* orthorhombic Sc$_2$CoNi$_2$Si [Cmcm], (112) surface: RPBE (remark: on (112), next to Co, Ni and Sc) barrier to splitting gaseous N2 in RPBE 0.48 eV, barrier to splitting adsorbed N2 in RPBE 1.13 eV, transition-state energy for splitting N2 in RPBE 0.48 eV, energy of N2's fragments side by side in RPBE -0.32 eV
* monoclinic Ba$_{16}$Ga$_6$O [C2], (101) surface: RPBE (remark: on (101), next to Ba and Ga) barrier to splitting gaseous N2 in RPBE 0.34 eV, barrier to splitting adsorbed N2 in RPBE 1.16 eV, transition-state energy for splitting N2 in RPBE 0.34 eV, energy of N2's fragments side by side in RPBE -0.86 eV
* Ta2ReB2 [Pmmn], (001) surface: RPBE (remark: on (001), nearest to Ta) barrier to splitting gaseous N2 in RPBE 0.01 eV
* monoclinic U$_3$Hf$_5$C$_8$ [C2/m], (001) surface: RPBE (remark: on (001), next to C, Hf and U) barrier to splitting gaseous N2 in RPBE 1.24 eV, barrier to splitting adsorbed N2 in RPBE 1.32 eV, transition-state energy for splitting N2 in RPBE 1.24 eV, energy of N2's fragments side by side in RPBE -1.64 eV
* Y2Fe9Al8 [R-3m], (0001) surface: RPBE (remark: on the Al side of (0001), nearest to Fe) barrier to splitting gaseous N2 in RPBE 0.03 eV
* rhombohedral Ca$_2$Fe$_9$Al$_8$ [R$\bar{3}$m], (0001) surface: RPBE (remark: on the Al side of (0001), nearest to Fe) barrier to splitting gaseous N2 in RPBE 0.03 eV
* hexagonal Tb$_2$Tc$_3$Ga [P6$_3$/mmc], (0001) surface: RPBE (remark: on (0001), nearest to Tc) barrier to splitting gaseous N2 in RPBE 0.20 eV, barrier to splitting adsorbed N2 in RPBE 0.48 eV, energy of N2's fragments side by side in RPBE -1.07 eV